Simulation summary

According to PBE, Ba2ZrTaO6 (space group P4/mmm) (uniaxially strained by -1% along [100]) has a volume of 14 Å³/atom.

At the PBE level, La2Ru6SiGe3 (space group P-6m2) ((0001) in-plane biaxial strain of -3.6%) shows a volume of 17 Å³/atom.

According to PBEsol, Cu6TaNbTe8 (space group P-42m) has a volume of 25 Å³/atom.

At the PBEsol level, Cd2Sn2S3Se (space group Cm) (under an applied pressure of 6 GPa) shows a volume of 21 Å³/atom.

At the PBE level, ScCu2PS2 (space group I4/mmm) shows a volume of 19 Å³/atom.

At the PET-OMAD-S+D3(BJ) (machine-learned potential) level, BiSbSe2Te (space group R3m) (uniaxially strained by -2% along [1-100]) shows a volume of 27 Å³/atom.

At the PET-OMAD-S (machine-learned potential) level, GaB2N2Sb (space group P3m1) shows a volume of 12 Å³/atom.

According to PET-OMat-S+D3(BJ) (machine-learned potential), In2Ga3Sb5 (space group I-4m2) (+0.8% biaxial strain in the (001) plane) has a volume of 31 Å³/atom.

According to optB86b-vdW, TaCrN2 (space group P4/mmm) (+3% biaxial strain in the (001) plane) has a volume of 10 Å³/atom.

According to PBE+D3(BJ), AlBP2 (space group Amm2) has a volume of 18 Å³/atom.

At the PBE+U level, RbCrSe2O6 (space group P63mc) shows a volume of 17 Å³/atom.

At the MACE-MPA-0 (machine-learned potential) level, Ag4BN2Cl (space group P4/mmm) shows a volume of 16 Å³/atom.

According to LDA, Sr2ZrSnO6 (space group C2/m) has a volume of 13 Å³/atom.

According to PBE, GaAl2P3 (space group Imm2) has a volume of 21 Å³/atom.

According to LDA, Nb2WSnSe8 (space group Imm2) has a volume of 22 Å³/atom.

At the PET-OMat-S (machine-learned potential) level, Zn2Sn3O8 (space group C2/m) (under an applied pressure of 1.5 GPa) shows a volume of 13 Å³/atom.